{"formula": "ScSbSe2Te", "sg": "Cm", "case": "sheet, 2 layers", "xc": "r2SCAN+D3(BJ)", "remark": "doubtful", "ionization potential [eV]": 4.04}
{"formula": "HfSeTe", "sg": "C2/m", "case": "sheet, 2 layers", "xc": "MS0", "ionization potential [eV]": 4.96}
{"formula": "Cs2CeI6", "sg": "Fm-3m", "case": "(111) surface, 6.8 Å film", "xc": "DFT-PBEsol", "ionization potential [eV]": 5.89}
{"formula": "MgAg2SiTe4(1 0 0) surface", "sg": "I-42m, tetragonal", "case": "12.6-Å-thick slab", "xc": "DFT-PBEsol", "ionization potential [eV]": 5.42}
{"formula": "LiAg3Cl4", "sg": "I-42m", "case": "(100) surface, 11.6 Å film", "xc": "DFT-r2SCAN", "ionization potential [eV]": 7.54}
{"formula": "La2PAs", "sg": "P4/mmm", "case": "(110) surface, 6.0 Å film", "xc": "DFT-r2SCAN", "ionization potential [eV]": 3.74}
{"formula": "CsC2N5(0 0 1) surface", "sg": "C2/c, monoclinic", "case": "12.0-Å-thick slab", "xc": "r2SCAN+SOC", "ionization potential [eV]": 6.84}
{"formula": "AuAlS2(1 1 0) surface", "sg": "P2/c, monoclinic", "case": "6.3-Å-thick slab", "xc": "DFT-PBEsol", "ionization potential [eV]": 6.53}
{"formula": "In3GaSe4", "sg": "Cm, monoclinic", "case": "isolated sheet, 2-layer slab", "xc": "DFT (LDA)", "remark": "doubtful", "ionization potential [eV]": 5.72}
{"formula": "SiTe", "sg": "C2, monoclinic", "case": "isolated sheet, 2-layer slab", "xc": "MS1", "ionization potential [eV]": 4.23}
{"formula": "Ca2Pb", "sg": "Pnma", "case": "(100) surface, 14.7 Å film", "xc": "DFT-HSE06", "ionization potential [eV]": 2.82}
{"formula": "CsVCl6(0 1 0) surface", "sg": "C2/m, monoclinic", "case": "17.2-Å-thick slab", "xc": "HSE03", "ionization potential [eV]": 7.85}
{"formula": "In2GaTeSe2", "sg": "Cm, monoclinic", "case": "isolated sheet, 1L nanosheet", "xc": "SG4", "remark": "doubtful", "ionization potential [eV]": 5.37}
{"formula": "Ba2OsH6(1 1 1) surface", "sg": "Fm-3m, cubic", "case": "9.2-Å-thick slab", "xc": "DFT-PBEsol", "ionization potential [eV]": 2.68}
{"formula": "Pb3Se2Te(1 1 0) surface", "sg": "P2/m, monoclinic", "case": "3.8-Å-thick slab", "xc": "mBEEF", "ionization potential [eV]": 4.54}
{"formula": "ZrNH", "sg": "F-43m", "case": "(110) surface, 3.5 Å film", "xc": "r2SCAN+SOC", "ionization potential [eV]": 5.14}
{"formula": "CaZnSbH(11-20) surface", "sg": "R-3m, rhombohedral", "case": "6.5-Å-thick slab", "xc": "optB88-vdW", "ionization potential [eV]": 4.12}
{"formula": "Sb3AsS6", "case": "Te substituting for S (site 4 of 6) in a sheet, 1 in 18", "xc": "DFT-HSE06", "remark": "doubtful: the cell isn't fully relaxed", "ionization potential [eV]": 6.13}
{"formula": "SnHg3S4", "sg": "I-42m", "case": "(100) surface, 15.0 Å film", "xc": "SG4", "ionization potential [eV]": 4.65}
{"formula": "TaMoReS6", "case": "neutral S vacancy (next to 1 Re and 2 Ta) in a sheet, 27-atom cell", "xc": "HSEsol", "ionization potential [eV]": 6.04}
{"formula": "H3CdSI3", "sg": "P1", "case": "sheet, 2 layers", "xc": "rVV10", "remark": "doubtful", "ionization potential [eV]": 5.33}
{"formula": "RbFeO6I", "sg": "P312", "case": "(11-20) surface, 10.1 Å film", "xc": "r2SCAN+rVV10", "remark": "doubtful: the run may have ended in a false, metastable or unconverged electronic or spin state", "ionization potential [eV]": 6.10}
{"formula": "WSeTe", "sg": "Pmmn, orthorhombic", "case": "isolated sheet, 2-layer slab", "xc": "HISS", "ionization potential [eV]": 5.22}
{"formula": "Mg3Zn3S5Se", "sg": "Cm", "case": "(010) surface, 5.9 Å film", "xc": "DFT-r2SCAN", "ionization potential [eV]": 6.15}
{"formula": "HgZn2SSe2(1 0 0) surface", "sg": "I-4m2, tetragonal", "case": "6.0-Å-thick slab", "xc": "N12-SX", "ionization potential [eV]": 5.75}
{"formula": "RbCdInCl6(11-20) surface", "sg": "P312, trigonal", "case": "13.3-Å-thick slab", "xc": "DFT (LDA)", "ionization potential [eV]": 7.53}
{"formula": "Ga2Al3AsSb4(0 1 0) surface", "sg": "Cm, monoclinic", "case": "6.4-Å-thick slab", "xc": "rMS-RPBEl", "ionization potential [eV]": 4.91}
{"formula": "Ca2AuO2Br(11-20) surface", "sg": "R-3m, rhombohedral", "case": "9.4-Å-thick slab", "xc": "DFT (LDA)", "ionization potential [eV]": 4.58}
{"formula": "stannite Cu2CdGeS4(1 0 0) surface", "case": "8.2-Å-thick slab", "xc": "DFT-r2SCAN", "ionization potential [eV]": 5.81}
{"formula": "ZrOTe", "sg": "P4/nmm, tetragonal", "case": "isolated sheet, 1L nanosheet", "xc": "mTASK", "ionization potential [eV]": 5.32}
{"formula": "zincblende InP(1 1 0) surface", "case": "6.2-Å-thick slab", "xc": "WC", "ionization potential [eV]": 5.21, "observed": "ionisation energy 5.77 eV (single crystal, (110) face, 1x1 surface)"}
{"formula": "K4AgCl5", "sg": "I4", "case": "(100) surface, 19.1 Å film", "xc": "DFT-r2SCAN", "ionization potential [eV]": 5.37}